* the gas-phase dissociative electron attachment e⁻ + ZrF3 → ZrF2 + F⁻: ωB97M-V//ωB97X-D3(BJ) (remark: not checked against measurements; a ground state's spin is unsure) thermodynamic threshold (T = 0 K) 3.60 eV
* gas-phase dissociative ionization e⁻ + disilazane → SiH3NHSiH2⁺ + H + 2 e⁻: PBE0-D3(BJ)//ωB97X-D3(BJ) (remark: not checked against measurements) thermodynamic threshold (T = 0 K) 10.37 eV
* the gas-phase dissociative ionization e⁻ + C2H5I → CH3CHI + H⁺ + 2 e⁻, parent molecule: iodoethane: r2SCAN-D4//ωB97X-D3(BJ) thermodynamic threshold (T = 0 K) 17.54 eV
* gas-phase dissociative electron attachment e⁻ + ZnMe(OSiH3) → ZnMe⁻ + SiH3O: ωB97M-V//ωB97X-D3(BJ) (remark: not checked against measurements) thermodynamic threshold (T = 0 K) 3.85 eV